Relaxed structures from a DFT study of interstitial H at the coincidence interface of tetragonal MoSi2(110) with N-terminated WC-type TaN(0001)

They can include metastable forms and reference structures, such as a clean host or a free molecule. Learned potentials proposed many of the starting structures, and made any amorphous part.

A slab (HMo26N36Si52Ta27), relaxed in r2SCAN with the first 30 atoms held:
142
Lattice="9.0347 0 0 4.4959 7.8367 0 0 0 36.56" pbc="T T F"
Ta 1.524 0.861 13.285
Ta 4.496 0.863 13.322
Ta 2.999 3.505 13.303
Ta 4.472 6.081 13.3
Ta 7.511 6.122 13.287
Ta 10.539 6.083 13.31
Ta 7.519 0.87 13.385
Ta 6.007 3.479 13.376
Ta 9.02 3.482 13.363
N 9.16 1.657 14.522
N 10.509 4.342 14.503
N 4.483 4.357 14.505
N 7.504 4.51 14.52
N 12.018 6.946 14.511
N 2.969 1.717 14.634
N 5.902 1.678 14.597
N 5.995 6.963 14.581
N 8.972 6.95 14.637
Si 9.589 1.343 16.235
Si 7.448 5.036 16.233
Si 5.285 6.551 16.226
Mo 7.471 7.817 16.174
Si 5.327 1.342 16.294
Si 2.987 2.552 16.283
Si 9.707 6.548 16.286
Mo 5.165 3.935 16.488
Mo 9.79 3.927 16.455
Mo 11.992 7.749 16.491
Si 11.974 5.192 16.64
Si 7.537 2.621 16.73
N 6.027 1.749 6.52
N 9.043 1.748 6.514
N 3.018 1.75 6.503
N 4.517 4.361 6.507
N 7.527 4.364 6.513
N 10.538 4.361 6.506
N 6.013 6.973 6.498
N 9.027 6.974 6.504
N 12.038 6.976 6.509
Ta 1.507 0.871 7.495
Ta 4.515 0.873 7.505
Ta 7.528 0.877 7.516
Ta 3.004 3.484 7.493
Ta 6.018 3.485 7.514
Ta 9.023 3.484 7.51
Ta 4.505 6.1 7.492
Ta 7.513 6.101 7.496
Ta 10.524 6.1 7.495
N 3.004 1.74 9.08
N 6.017 1.742 9.1
N 9.018 1.742 9.092
N 4.506 4.349 9.082
N 7.51 4.347 9.091
N 10.519 4.351 9.08
N 5.998 6.965 9.075
N 9.011 6.968 9.081
N 12.021 6.973 9.084
Ta 1.5 0.871 10.449
Ta 2.999 3.482 10.449
Ta 4.496 6.095 10.448
Ta 7.509 6.096 10.45
Ta 4.512 0.871 10.463
Ta 7.522 0.872 10.477
Ta 6.011 3.482 10.474
Ta 9.019 3.482 10.466
Ta 10.52 6.096 10.451
N 5.99 6.96 11.848
N 6.012 1.74 11.904
N 9.031 1.742 11.881
N 3.007 1.754 11.862
N 4.5 4.353 11.856
N 7.516 4.359 11.88
N 10.523 4.353 11.856
N 9.024 6.963 11.864
N 12.022 6.964 11.859
Si 6.375 7.183 18.544
Si 4.072 0.617 18.608
Mo 1.845 1.939 18.628
Mo 8.607 5.863 18.628
Si 8.631 0.6 18.668
Mo 6.337 1.929 18.704
Si 4.107 3.241 18.667
Si 10.847 4.54 18.712
Si 6.326 4.579 18.666
Mo 4.102 5.865 18.71
Si 10.861 7.177 18.668
Si 8.641 3.263 18.77
Si 5.23 1.287 20.941
Si 9.768 1.289 20.92
Si 2.952 2.579 20.91
Si 7.465 2.582 20.949
Mo 5.227 3.894 20.936
Mo 9.744 3.9 20.936
Si 7.49 5.223 20.92
Si 12.02 5.221 20.93
Si 5.214 6.512 20.926
Si 9.712 6.505 20.914
Mo 7.47 7.819 20.907
Mo 11.985 7.825 20.932
Si 4.082 0.623 23.187
Si 8.612 0.627 23.192
Mo 1.838 1.939 23.187
Mo 6.359 1.932 23.19
Si 4.104 3.253 23.191
Si 8.625 3.257 23.2
Si 10.859 4.549 23.197
Si 6.345 4.553 23.193
Mo 4.088 5.87 23.177
Mo 8.607 5.861 23.185
Si 6.359 7.171 23.194
Si 10.869 7.171 23.192
Si 5.216 1.292 25.447
Si 7.467 2.597 25.426
Mo 5.22 3.9 25.408
Si 12.015 5.216 25.424
Si 9.768 1.289 25.476
Si 2.957 2.584 25.477
Mo 9.741 3.908 25.453
Si 7.484 5.202 25.52
Si 5.23 6.501 25.46
Si 9.718 6.493 25.478
Mo 7.467 7.8 25.459
Mo 11.991 7.81 25.468
Mo 6.319 1.975 27.595
Si 11.05 4.517 27.618
Mo 4.151 5.833 27.628
Si 4.045 0.711 27.727
Si 8.569 0.785 27.715
Mo 1.794 1.958 27.665
Si 4.139 3.246 27.707
Si 8.56 3.252 27.688
Si 10.74 7.294 27.683
Si 6.328 4.473 27.845
Mo 8.648 5.845 27.762
Si 6.433 7.206 27.785
Si 7.032 0.741 29.645
Si 9.917 3.876 29.581
Mo 11.332 6.032 29.677
Mo 4.622 7.233 29.661
Si 6.804 5.843 29.763
Si 9.017 6.163 30.347
H 3.709 6.2 30.902

A slab (Mo26N36Si52Ta27), relaxed in r2SCAN with the first 30 atoms held:
141
Lattice="9.0347 0 0 4.4959 7.8367 0 0 0 36.56" pbc="T T F"
Ta 1.524 0.861 13.285
Ta 4.496 0.863 13.322
Ta 2.999 3.505 13.303
Ta 4.472 6.081 13.3
Ta 7.511 6.122 13.287
Ta 10.539 6.083 13.31
Ta 7.519 0.87 13.385
Ta 6.007 3.479 13.376
Ta 9.02 3.482 13.363
N 9.16 1.657 14.522
N 10.509 4.342 14.503
N 4.483 4.357 14.505
N 7.504 4.51 14.52
N 12.018 6.946 14.511
N 2.969 1.717 14.634
N 5.902 1.678 14.597
N 5.995 6.963 14.581
N 8.972 6.95 14.637
Si 9.589 1.343 16.235
Si 7.448 5.036 16.233
Si 5.285 6.551 16.226
Mo 7.471 7.817 16.174
Si 5.327 1.342 16.294
Si 2.987 2.552 16.283
Si 9.707 6.548 16.286
Mo 5.165 3.935 16.488
Mo 9.79 3.927 16.455
Mo 11.992 7.749 16.491
Si 11.974 5.192 16.64
Si 7.537 2.621 16.73
N 6.027 1.749 6.52
N 9.043 1.748 6.513
N 3.018 1.75 6.503
N 4.517 4.361 6.507
N 7.527 4.364 6.513
N 10.538 4.361 6.506
N 6.013 6.973 6.497
N 9.027 6.974 6.504
N 12.038 6.976 6.508
Ta 1.507 0.871 7.495
Ta 4.515 0.873 7.504
Ta 7.528 0.877 7.516
Ta 3.004 3.484 7.493
Ta 6.018 3.485 7.514
Ta 9.023 3.484 7.51
Ta 4.505 6.1 7.491
Ta 7.513 6.101 7.495
Ta 10.524 6.1 7.495
N 3.004 1.74 9.08
N 6.017 1.742 9.1
N 9.018 1.742 9.092
N 4.506 4.349 9.082
N 7.51 4.347 9.091
N 10.519 4.351 9.08
N 5.998 6.965 9.075
N 9.011 6.968 9.081
N 12.021 6.973 9.084
Ta 1.5 0.871 10.449
Ta 2.999 3.482 10.449
Ta 4.496 6.095 10.448
Ta 7.509 6.096 10.45
Ta 4.512 0.871 10.463
Ta 7.522 0.872 10.477
Ta 6.011 3.482 10.474
Ta 9.019 3.482 10.466
Ta 10.52 6.096 10.451
N 5.99 6.96 11.848
N 6.012 1.74 11.904
N 9.031 1.742 11.881
N 3.007 1.754 11.862
N 4.5 4.353 11.856
N 7.516 4.359 11.88
N 10.523 4.353 11.855
N 9.025 6.963 11.864
N 12.022 6.964 11.859
Si 6.377 7.181 18.545
Si 4.074 0.615 18.609
Mo 1.847 1.937 18.626
Mo 8.609 5.861 18.628
Si 8.632 0.597 18.668
Mo 6.338 1.927 18.703
Si 4.108 3.238 18.667
Si 10.848 4.538 18.713
Si 6.327 4.576 18.666
Mo 4.104 5.863 18.71
Si 10.862 7.175 18.669
Si 8.642 3.261 18.77
Si 5.233 1.283 20.941
Si 9.77 1.284 20.921
Si 2.955 2.575 20.91
Si 7.468 2.578 20.95
Mo 5.23 3.89 20.934
Mo 9.747 3.896 20.936
Si 7.493 5.219 20.921
Si 12.022 5.216 20.93
Si 5.217 6.507 20.927
Si 9.715 6.501 20.915
Mo 7.472 7.815 20.906
Mo 11.988 7.82 20.931
Si 4.087 0.617 23.188
Si 8.616 0.621 23.195
Mo 1.842 1.934 23.185
Mo 6.363 1.925 23.188
Si 4.108 3.246 23.189
Si 8.629 3.251 23.202
Si 6.35 4.546 23.193
Si 10.863 4.544 23.199
Mo 4.092 5.864 23.175
Mo 8.611 5.854 23.183
Si 6.362 7.165 23.194
Si 10.873 7.164 23.194
Si 5.222 1.286 25.447
Si 7.472 2.589 25.429
Mo 5.225 3.893 25.402
Si 12.02 5.207 25.425
Si 0.736 1.282 25.48
Si 2.964 2.579 25.472
Mo 9.745 3.902 25.455
Si 7.484 5.196 25.521
Si 5.234 6.496 25.458
Si 9.722 6.486 25.483
Mo 7.473 7.793 25.453
Mo 11.995 7.802 25.468
Mo 6.325 1.966 27.596
Si 11.058 4.503 27.623
Mo 4.152 5.822 27.625
Si 4.051 0.699 27.717
Si 8.587 0.762 27.729
Mo 1.808 1.956 27.652
Si 4.149 3.233 27.711
Si 8.566 3.235 27.697
Si 10.742 7.29 27.688
Si 6.33 4.468 27.831
Mo 8.633 5.83 27.767
Si 6.405 7.224 27.791
Si 9.928 3.872 29.581
Si 7.038 0.734 29.669
Mo 11.349 6.04 29.659
Mo 4.587 7.206 29.68
Si 6.791 5.861 29.758
Si 9.024 6.194 30.324

A slab (Mo26N36Si52Ta27), relaxed in r2SCAN with the first 30 atoms held:
141
Lattice="9.0347 0 0 4.4959 7.8367 0 0 0 36.56" pbc="T T F"
Ta 1.524 0.861 13.285
Ta 4.496 0.863 13.322
Ta 2.999 3.505 13.303
Ta 4.472 6.081 13.3
Ta 7.511 6.122 13.287
Ta 10.539 6.083 13.31
Ta 7.519 0.87 13.385
Ta 6.007 3.479 13.376
Ta 9.02 3.482 13.363
N 9.16 1.657 14.522
N 10.509 4.342 14.503
N 4.483 4.357 14.505
N 7.504 4.51 14.52
N 12.018 6.946 14.511
N 2.969 1.717 14.634
N 5.902 1.678 14.597
N 5.995 6.963 14.581
N 8.972 6.95 14.637
Si 9.589 1.343 16.235
Si 7.448 5.036 16.233
Si 5.285 6.551 16.226
Mo 7.471 7.817 16.174
Si 5.327 1.342 16.294
Si 2.987 2.552 16.283
Si 9.707 6.548 16.286
Mo 5.165 3.935 16.488
Mo 9.79 3.927 16.455
Mo 11.992 7.749 16.491
Si 11.974 5.192 16.64
Si 7.537 2.621 16.73
N 6.027 1.749 6.52
N 9.043 1.748 6.514
N 3.018 1.75 6.503
N 4.517 4.361 6.507
N 7.527 4.364 6.513
N 10.538 4.361 6.506
N 6.013 6.973 6.497
N 9.027 6.974 6.504
N 12.038 6.976 6.509
Ta 1.507 0.871 7.495
Ta 4.515 0.873 7.505
Ta 7.528 0.877 7.516
Ta 3.004 3.484 7.493
Ta 6.018 3.485 7.514
Ta 9.023 3.484 7.51
Ta 4.505 6.1 7.492
Ta 7.513 6.101 7.496
Ta 10.524 6.1 7.495
N 3.004 1.74 9.08
N 6.017 1.742 9.1
N 9.018 1.742 9.092
N 4.506 4.349 9.082
N 7.51 4.347 9.091
N 10.519 4.351 9.08
N 5.998 6.964 9.075
N 9.011 6.968 9.081
N 12.021 6.973 9.084
Ta 1.5 0.871 10.449
Ta 2.999 3.482 10.449
Ta 4.496 6.095 10.448
Ta 7.509 6.096 10.45
Ta 4.512 0.871 10.463
Ta 7.522 0.872 10.477
Ta 6.011 3.482 10.474
Ta 9.019 3.482 10.466
Ta 10.52 6.096 10.451
N 5.99 6.96 11.848
N 6.012 1.74 11.904
N 9.031 1.742 11.881
N 3.007 1.754 11.862
N 4.5 4.353 11.856
N 7.516 4.358 11.879
N 10.523 4.353 11.855
N 9.024 6.963 11.864
N 12.022 6.965 11.859
Si 6.376 7.184 18.545
Si 4.072 0.618 18.608
Mo 1.845 1.94 18.63
Mo 8.607 5.865 18.629
Si 8.631 0.601 18.667
Mo 6.337 1.93 18.706
Si 4.106 3.241 18.665
Si 10.846 4.54 18.712
Si 6.325 4.579 18.665
Mo 4.102 5.866 18.712
Si 10.861 7.179 18.667
Si 8.641 3.264 18.769
Si 5.23 1.289 20.945
Si 9.768 1.291 20.924
Si 2.95 2.58 20.909
Si 7.463 2.582 20.947
Mo 5.226 3.896 20.937
Mo 9.742 3.902 20.938
Si 7.489 5.225 20.917
Si 12.019 5.222 20.93
Si 5.212 6.513 20.924
Si 9.712 6.508 20.907
Mo 7.47 7.82 20.909
Mo 11.985 7.826 20.936
Si 4.082 0.629 23.195
Si 8.609 0.631 23.199
Mo 1.837 1.942 23.193
Mo 6.357 1.932 23.197
Si 4.101 3.253 23.185
Si 8.621 3.254 23.196
Si 6.338 4.547 23.19
Si 10.858 4.55 23.2
Mo 4.086 5.872 23.182
Mo 8.606 5.863 23.181
Si 6.357 7.178 23.187
Si 10.871 7.173 23.188
Mo 5.22 3.908 25.409
Si 7.487 5.211 25.434
Si 12.011 5.203 25.428
Si 5.222 1.31 25.46
Si 9.758 1.295 25.474
Si 2.957 2.594 25.501
Si 7.476 2.599 25.468
Mo 9.746 3.902 25.453
Si 5.224 6.523 25.454
Si 9.727 6.513 25.46
Mo 7.462 7.824 25.463
Mo 11.985 7.816 25.482
Mo 6.336 1.977 27.624
Si 6.382 4.527 27.622
Si 10.917 4.576 27.623
Mo 4.169 5.835 27.616
Si 4.071 0.684 27.724
Si 8.571 0.795 27.748
Mo 1.818 1.963 27.727
Si 8.602 3.293 27.743
Mo 8.603 5.868 27.678
Si 10.755 7.275 27.726
Si 6.465 7.16 27.8
Si 4.157 3.235 27.876
Mo 4.7 7.127 29.617
Si 7.105 0.615 29.701
Si 2.068 3.432 29.731
Mo 11.119 5.919 29.739
Si 4.273 4.63 29.971
Si 8.78 6.09 30.066

A slab (Mo26N36Si52Ta27), relaxed in r2SCAN with the first 30 atoms held:
141
Lattice="9.0347 0 0 4.4959 7.8367 0 0 0 36.56" pbc="T T F"
Ta 1.524 0.861 13.285
Ta 4.496 0.863 13.322
Ta 2.999 3.505 13.303
Ta 4.472 6.081 13.3
Ta 7.511 6.122 13.287
Ta 10.539 6.083 13.31
Ta 7.519 0.87 13.385
Ta 6.007 3.479 13.376
Ta 9.02 3.482 13.363
N 9.16 1.657 14.522
N 10.509 4.342 14.503
N 4.483 4.357 14.505
N 7.504 4.51 14.52
N 12.018 6.946 14.511
N 2.969 1.717 14.634
N 5.902 1.678 14.597
N 5.995 6.963 14.581
N 8.972 6.95 14.637
Si 9.589 1.343 16.235
Si 7.448 5.036 16.233
Si 5.285 6.551 16.226
Mo 7.471 7.817 16.174
Si 5.327 1.342 16.294
Si 2.987 2.552 16.283
Si 9.707 6.548 16.286
Mo 5.165 3.935 16.488
Mo 9.79 3.927 16.455
Mo 11.992 7.749 16.491
Si 11.974 5.192 16.64
Si 7.537 2.621 16.73
N 6.027 1.749 6.52
N 9.043 1.748 6.514
N 3.018 1.75 6.503
N 4.517 4.361 6.507
N 7.527 4.364 6.513
N 10.538 4.361 6.506
N 6.013 6.973 6.498
N 9.027 6.974 6.504
N 12.038 6.976 6.509
Ta 1.507 0.871 7.495
Ta 4.515 0.873 7.505
Ta 7.528 0.877 7.516
Ta 3.004 3.484 7.493
Ta 6.018 3.485 7.514
Ta 9.023 3.484 7.51
Ta 4.505 6.1 7.492
Ta 7.513 6.101 7.496
Ta 10.524 6.1 7.495
N 3.004 1.74 9.08
N 6.017 1.742 9.1
N 9.018 1.742 9.092
N 4.506 4.349 9.082
N 7.51 4.347 9.091
N 10.519 4.351 9.08
N 5.998 6.965 9.075
N 9.012 6.967 9.081
N 12.021 6.973 9.084
Ta 1.5 0.871 10.449
Ta 2.999 3.482 10.449
Ta 4.496 6.095 10.448
Ta 7.509 6.096 10.45
Ta 4.512 0.871 10.463
Ta 7.522 0.872 10.477
Ta 6.011 3.482 10.474
Ta 9.019 3.482 10.466
Ta 10.52 6.096 10.451
N 5.99 6.96 11.848
N 6.012 1.74 11.904
N 9.031 1.742 11.881
N 3.007 1.754 11.862
N 4.5 4.353 11.856
N 7.516 4.359 11.88
N 10.523 4.353 11.855
N 9.024 6.963 11.864
N 12.022 6.964 11.859
Si 6.375 7.183 18.546
Si 4.072 0.618 18.611
Mo 1.845 1.939 18.625
Mo 8.607 5.864 18.625
Si 8.631 0.6 18.668
Mo 6.336 1.929 18.702
Si 4.106 3.241 18.668
Si 10.847 4.541 18.713
Si 6.325 4.579 18.667
Mo 4.102 5.866 18.709
Si 10.86 7.177 18.668
Si 8.64 3.263 18.77
Si 5.228 1.287 20.944
Si 9.767 1.288 20.922
Si 2.951 2.579 20.913
Si 7.463 2.582 20.949
Mo 5.226 3.894 20.933
Mo 9.743 3.901 20.934
Si 7.488 5.224 20.92
Si 12.019 5.221 20.931
Si 5.215 6.513 20.93
Si 9.713 6.507 20.911
Mo 7.469 7.818 20.905
Mo 11.984 7.826 20.929
Si 4.08 0.625 23.192
Si 8.613 0.628 23.192
Mo 1.837 1.94 23.184
Mo 6.353 1.933 23.189
Si 4.098 3.249 23.193
Si 8.623 3.254 23.196
Si 10.858 4.548 23.199
Si 6.341 4.553 23.19
Mo 4.088 5.869 23.173
Mo 8.605 5.862 23.177
Si 6.359 7.176 23.213
Si 10.867 7.171 23.19
Si 7.466 2.596 25.427
Mo 5.217 3.904 25.403
Mo 9.74 3.903 25.441
Si 12.016 5.214 25.415
Mo 11.989 7.811 25.448
Si 5.207 1.292 25.468
Si 9.764 1.291 25.49
Si 2.957 2.573 25.501
Si 7.487 5.21 25.487
Si 5.229 6.514 25.473
Si 9.706 6.499 25.47
Mo 7.46 7.804 25.464
Mo 6.328 2.001 27.589
Si 11.037 4.484 27.596
Mo 4.132 5.831 27.636
Si 10.722 7.314 27.615
Si 8.553 0.782 27.708
Mo 1.771 1.953 27.697
Si 4.156 3.265 27.731
Si 8.544 3.282 27.668
Si 6.322 4.549 27.723
Mo 8.656 5.824 27.737
Si 6.441 7.116 27.793
Si 4.011 0.747 27.995
Si 10.043 3.735 29.616
Mo 11.203 6.024 29.568
Mo 4.545 7.274 29.638
Si 7.022 0.737 29.669
Si 9.125 7.39 29.971
Si 8.36 5.219 30.366

A slab (Mo26N36Si52Ta27), relaxed in r2SCAN with the first 30 atoms held:
141
Lattice="9.0347 0 0 4.4959 7.8367 0 0 0 36.56" pbc="T T F"
Ta 1.524 0.861 13.285
Ta 4.496 0.863 13.322
Ta 2.999 3.505 13.303
Ta 4.472 6.081 13.3
Ta 7.511 6.122 13.287
Ta 10.539 6.083 13.31
Ta 7.519 0.87 13.385
Ta 6.007 3.479 13.376
Ta 9.02 3.482 13.363
N 9.16 1.657 14.522
N 10.509 4.342 14.503
N 4.483 4.357 14.505
N 7.504 4.51 14.52
N 12.018 6.946 14.511
N 2.969 1.717 14.634
N 5.902 1.678 14.597
N 5.995 6.963 14.581
N 8.972 6.95 14.637
Si 9.589 1.343 16.235
Si 7.448 5.036 16.233
Si 5.285 6.551 16.226
Mo 7.471 7.817 16.174
Si 5.327 1.342 16.294
Si 2.987 2.552 16.283
Si 9.707 6.548 16.286
Mo 5.165 3.935 16.488
Mo 9.79 3.927 16.455
Mo 11.992 7.749 16.491
Si 11.974 5.192 16.64
Si 7.537 2.621 16.73
N 6.028 1.749 6.52
N 9.043 1.749 6.514
N 3.018 1.75 6.503
N 4.517 4.361 6.507
N 7.528 4.365 6.513
N 10.538 4.361 6.506
N 6.014 6.974 6.497
N 9.027 6.975 6.504
N 12.038 6.976 6.509
Ta 1.507 0.871 7.495
Ta 4.515 0.873 7.504
Ta 7.528 0.877 7.516
Ta 3.005 3.484 7.493
Ta 6.018 3.485 7.514
Ta 9.023 3.484 7.51
Ta 4.505 6.1 7.491
Ta 7.513 6.101 7.495
Ta 10.524 6.1 7.495
N 3.004 1.74 9.08
N 6.017 1.742 9.1
N 9.018 1.742 9.092
N 4.506 4.349 9.082
N 7.51 4.347 9.091
N 10.519 4.351 9.08
N 5.998 6.965 9.075
N 9.011 6.968 9.081
N 12.021 6.973 9.084
Ta 1.5 0.871 10.449
Ta 2.999 3.482 10.449
Ta 4.496 6.095 10.448
Ta 7.509 6.096 10.45
Ta 4.512 0.871 10.463
Ta 7.522 0.872 10.477
Ta 6.011 3.482 10.474
Ta 9.019 3.482 10.466
Ta 10.519 6.096 10.451
N 5.99 6.96 11.848
N 6.012 1.74 11.904
N 9.031 1.742 11.881
N 3.007 1.754 11.862
N 4.5 4.353 11.855
N 7.516 4.359 11.88
N 10.523 4.353 11.855
N 9.024 6.963 11.864
N 12.022 6.964 11.859
Si 6.376 7.182 18.546
Si 4.074 0.616 18.611
Mo 1.846 1.938 18.625
Mo 8.608 5.862 18.625
Si 8.633 0.599 18.668
Mo 6.337 1.927 18.702
Si 4.107 3.239 18.668
Si 10.849 4.539 18.713
Si 6.327 4.577 18.667
Mo 4.103 5.865 18.709
Si 10.862 7.176 18.668
Si 8.642 3.261 18.77
Si 5.231 1.284 20.944
Si 9.77 1.286 20.922
Si 2.954 2.577 20.913
Si 7.466 2.579 20.949
Mo 5.229 3.891 20.932
Mo 9.745 3.898 20.934
Si 7.491 5.221 20.92
Si 12.022 5.218 20.931
Si 5.218 6.51 20.93
Si 9.716 6.504 20.911
Mo 7.472 7.815 20.905
Mo 11.987 7.823 20.929
Si 4.083 0.621 23.192
Si 8.617 0.625 23.192
Mo 1.841 1.937 23.184
Mo 6.357 1.929 23.189
Si 4.102 3.246 23.193
Si 8.626 3.25 23.196
Si 6.345 4.549 23.189
Si 10.862 4.545 23.199
Mo 4.092 5.866 23.172
Mo 8.609 5.858 23.177
Si 6.363 7.172 23.213
Si 10.871 7.168 23.19
Si 7.471 2.592 25.427
Mo 5.221 3.9 25.403
Mo 9.745 3.899 25.441
Si 12.021 5.21 25.415
Mo 11.993 7.807 25.448
Si 5.212 1.288 25.469
Si 9.769 1.286 25.489
Si 2.962 2.569 25.501
Si 7.492 5.206 25.487
Si 5.233 6.509 25.472
Si 9.71 6.495 25.469
Mo 7.464 7.799 25.463
Mo 6.333 1.997 27.589
Si 11.041 4.48 27.594
Mo 4.137 5.827 27.635
Si 10.726 7.31 27.615
Si 8.558 0.779 27.705
Mo 1.777 1.948 27.697
Si 4.161 3.262 27.73
Si 8.55 3.278 27.669
Si 6.327 4.545 27.723
Mo 8.661 5.82 27.736
Si 6.446 7.111 27.793
Si 4.015 0.744 27.996
Si 10.052 3.727 29.616
Mo 11.209 6.019 29.566
Mo 4.554 7.274 29.635
Si 7.029 0.732 29.669
Si 9.132 7.386 29.972
Si 8.372 5.214 30.366
